Calculated properties

GaAlAs2:Si (P-4m2, 12.5% of Al sites, [Si] = 1.4×10²¹ cm⁻³), ordered-alloy model without spin-orbit coupling, periodic arrangement of neutral dopant atoms, undoped bulk r2SCAN cell dimensions by DFT (r2SCAN) (remark: not checked against measurements) -> v_doped/v_undoped (band velocity at the Fermi surface, supercell folding corrected) 0.98, spectral weight retained by the unfolded band at E_F 90 %, contribution of silicon orbitals to the band on the Fermi surface (FS) 5.5 %, band weight on replaced host atom (undoped, at FS) 1.3 %
Sn-doped cubic SrTiO3 (Pm-3m) with 3.7% of the Ti sites substituted (6.2×10²⁰ cm⁻³), periodically repeated neutral dopants, lattice constants fixed at the undoped r2SCAN values, no SOC by LAK on r2SCAN geometries (remark: not checked against measurements; forms that distort the whole host were lower) -> doped-to-undoped conduction band velocity ratio at the filling level for one electron per dopant, corrected for supercell band folding 1.01, spectral weight retained by the unfolded CB at the energy that one electron per dopant would fill it to 75 %, Sn character of the CB (at E_F for 1 e⁻ per dopant) 0.0 %, host CB weight on the substitution site before doping (at E_F for one electron per dopant) 3.6 %
heavily oxygen-doped InN (P63mc, 6.25% of the nitrogen replaced, 2.0×10²¹ dopant atoms/cm³), periodically repeated neutral dopants, lattice constants fixed at the undoped r2SCAN values, no SOC by TASK on r2SCAN geometries (remark: not checked against measurements) -> v_doped/v_undoped (band velocity at the Fermi surface, supercell folding corrected) 1, spectral weight retained by the unfolded band at E_F 94 %, contribution of oxygen orbitals to the band on the Fermi surface (FS) 4.8 %, band weight on replaced host atom (undoped, at FS) 3.9 %
AlP (F-43m) with Mg on 1.56% of the Al sites (3.8×10²⁰ cm⁻³), periodic array of neutral dopants, at the undoped r2SCAN lattice, no spin-orbit coupling by DFT (r2SCAN) (remark: not checked against measurements) -> v_doped/v_undoped (band velocity at the Fermi surface, supercell folding corrected) 0.85, spectral weight retained by the unfolded band at E_F 76 %, contribution of magnesium orbitals to the band on the Fermi surface (FS) 1.1 %, band weight on replaced host atom (undoped, at FS) 0.3 %
InGaZnO4 (R3m) doped with thallium to 7.7×10²⁰ atoms/cm³ (6.25% of the gallium sites), ordered uncharged dopants in a crystal with separate gallium and zinc layers, r2SCAN-optimized lattice of the undoped material, spin-orbit effects ignored by TASK on r2SCAN geometries (remark: not checked against measurements) -> doped-to-undoped conduction band velocity ratio at the filling level for one electron per dopant, corrected for supercell band folding 0.89, spectral weight retained by the unfolded CB at the energy that one electron per dopant would fill it to 57 %, Tl character of the CB (at E_F for 1 e⁻ per dopant) 25 %, host CB weight on the substitution site before doping (at E_F for one electron per dopant) 1.1 %
Si3Ge:N (P-4m2, [N] = 3.8×10²⁰ cm⁻³, 1.04% of Si sites), ordered alloy, periodic array of neutral dopants, site next to 4 Si, undoped r2SCAN lattice, site symmetry m, no SOC by TASK on r2SCAN geometries (remark: not checked against measurements; another form is close in energy, and other methods may prefer it) -> doped-to-undoped conduction band velocity ratio at the filling level for one electron per dopant, corrected for supercell band folding 0.94, spectral weight retained by the unfolded CB at the energy that one electron per dopant would fill it to 91 %, N character of the CB (at E_F for 1 e⁻ per dopant) 0.4 %, host CB weight on the substitution site before doping (at E_F for one electron per dopant) 0.3 %
GaSb (space group F-43m) doped with Se to 1.1×10²¹ cm⁻³ (6.25% substitution of Sb), ordered neutral dopants, r2SCAN+rVV10 lattice parameters of the pristine host, spin-orbit coupling neglected by HSE06 on r2SCAN geometries (remark: not checked against measurements; the mass is rough, as the band is strongly mixed) -> v_doped/v_undoped (band velocity at the Fermi surface, supercell folding corrected) 0.93
4H-SiC:Tl (P63mc, [Tl] = 1.3×10²¹ cm⁻³, 2.78% of C sites), periodic neutral impurity centers of 3m symmetry, hexagonal site with a first shell of 4 Si, pristine r2SCAN lattice vectors, non-SOC calculation by DFT (r2SCAN) (remark: not checked against measurements; another form is close in energy, and other methods may prefer it) -> normalised unfolded VB group velocity vs. the undoped VB, at the one-hole-per-dopant Fermi level 0.91, Bloch spectral weight retained by the unfolded valence band at the level corresponding to one hole per dopant 76 %, share of the band on Tl in the valence band at the level that one hole per dopant would reach 0.4 %, fraction of undoped valence-band states on the atom that the dopant replaces, at E_F for one hole per dopant 2.1 %
γ-InSe (R3m) with Sn on 2% of the In sites (3.4×10²⁰ cm⁻³), bulk layered crystal, periodic array of neutral dopants, site beside 3 Se and 1 In (in its layer's upper half, along z), at the undoped r2SCAN+rVV10 lattice, site symmetry m, no spin-orbit coupling by TASK on r2SCAN+rVV10 geometries (remark: not checked against measurements; another form is close in energy, and other methods may prefer it) -> doped-to-undoped conduction band velocity ratio at the filling level for one electron per dopant, corrected for supercell band folding 0.96, spectral weight retained by the unfolded CB at the energy that one electron per dopant would fill it to 93 %, Sn character of the CB (at E_F for 1 e⁻ per dopant) 2.4 %, host CB weight on the substitution site before doping (at E_F for one electron per dopant) 0.8 %
AlP (space group F-43m) doped with C to 1.5×10²¹ cm⁻³ (6.25% substitution of Al), periodically repeated neutral dopants, lattice constants fixed at the undoped r2SCAN values, no SOC by DFT (r2SCAN) (remark: not checked against measurements) -> doped-to-undoped conduction band velocity ratio at the filling level for one electron per dopant, corrected for supercell band folding 0.82, spectral weight retained by the unfolded CB at the energy that one electron per dopant would fill it to 64 %, C character of the CB (at E_F for 1 e⁻ per dopant) 13 %, host CB weight on the substitution site before doping (at E_F for one electron per dopant) 3.6 %